DFT results

r2SCAN+rVV10 with HSE06 band edges gives Sb$_{2}$Se$_{3}$ (101) on top of CuInS$_{2}$ (110), fit 2 a valence band offset E$_{v}$(Sb$_{2}$Se$_{3}$) − E$_{v}$(CuInS$_{2}$) of -0.510 eV and a conduction band offset E$_{c}$(Sb$_{2}$Se$_{3}$) − E$_{c}$(CuInS$_{2}$) of -0.357 eV.
HSE06 with r2SCAN's spin-orbit shift predicts that monolayer GaSe stacked on monolayer ZnPS$_{3}$ has a computed band gap E$_{g}$ of ZnPS$_{3}$ of 3.43 eV and a computed band gap E$_{g}$ of GaSe of 2.98 eV.
r2SCAN+rVV10 gives Si (111) with a PrNbO$_{4}$ (22$\bar{1}$) overlayer a closest atomic contact across the interface of 1.70 Å.
r2SCAN+rVV10 predicts that InP (110) with a CsBr (110) overlayer has an interface separation energy of 0.383 J/m2, a closest atomic contact across the interface of 3.25 Å and an interfacial dipole shift of -1.67 eV.
r2SCAN+rVV10 predicts that YIr$_{2}$ (110) with a Li (110) overlayer has an interface separation energy of 2.69 J/m2, a closest atomic contact across the interface of 2.51 Å and a ΔΦ (Li relative to YIr$_{2}$) of -1.38 eV.
r2SCAN+rVV10 with HSE06 band edges predicts that monolayer ZrSe$_{2}$ stacked on monolayer PtSTe (remark: unreliable, as it has next to no gap; this method failed a lab check: barrier for holes) has a valence band offset E$_{v}$(PtSTe) − E$_{v}$(ZrSe$_{2}$) of 0.801 eV.
r2SCAN+rVV10 gives Fm-3m K2Te(110) on R-3m RbErS2(10-14) an interface separation energy of 0.338 J/m2, a closest atomic contact across the interface of 3.13 Å and an interfacial dipole shift of -0.0526 eV.
r2SCAN+rVV10 with HSE06 band edges gives monolayer MgCl$_{2}$ stacked on monolayer SbI$_{3}$ (remark: this method failed a lab check: barrier for holes) a valence band offset E$_{v}$(SbI$_{3}$) − E$_{v}$(MgCl$_{2}$) of 2.76 eV.
r²SCAN gives a Be/InGaAs$_{2}$ (110) stack an interfacial energy γ of 1.65 J/m2.
r2SCAN+rVV10 with HSE06 band edges predicts that Al (111)/YCrO$_{3}$ (001) (remark: this method failed a lab check: a barrier's change between two metals on one substrate) has an electron injection barrier of 1.60 eV and a hole injection barrier of 2.83 eV.
r2SCAN+rVV10 with HSE06 band edges gives TaTe$_{2}$ (20$\bar{1}$)/K$_{2}$Se (111) (remark: this method failed a lab check: a barrier's change between two metals on one substrate) an electron injection barrier of 2.51 eV and a hole injection barrier of 0.455 eV.
r2SCAN+rVV10 predicts that LaBO$_{3}$ (101) with a LuNbO$_{4}$ (010) overlayer has an interface separation energy of 1.19 J/m2, a closest atomic contact across the interface of 2.23 Å and an interfacial dipole shift of 2.10 eV.